First-principles data

hexagonal manganese indium chromium oxide (Mn2InCrO5) (space group P63/mmc)
functional: DFT (r2SCAN)
magnetic moment per atom: 1.45 Bohr magnetons per atom

tetragonal lithium magnesium manganese oxide (LiMg14MnO16) (space group P4/mmm)
functional: DFT (PBEsol)
magnetic moment per atom: 0.12 Bohr magnetons per atom

rhombohedral Pt-Pd-Ni compound PtPdNi2 (space group R3m)
functional: DFT (LDA)
magnetic moment per atom: 0.47 Bohr magnetons per atom

Co (space group Fm-3m)
functional: DFT (PBEsol)
magnetic moment per atom: 1.61 Bohr magnetons per atom
measured: saturation moment per atom 1.7 μB (close-packed cubic)